crystal & symmetry & system & functional & cell volume per atom [Å³ per atom] \\
\hline
BeCu2SnS4 & I-42m & - & DFT-PBEsol & 18 \\
tetragonal Ag1 Cu1 In2 Te4 & I$\bar{4}$2m, tetragonal & +1% biaxial strain in the (001) plane & DFT-HSE06 & 33 \\